{"formula": "Pt2GeSi", "sg": "Pmn21", "xc": "AM05", "average volume per atom [Å^3/atom]": 15.4}
{"formula": "orthorhombic N5 Nb2 Ta1", "sg": "Cmc2₁, No. 36", "xc": "r²SCAN", "average volume per atom [Å^3/atom]": 12.8}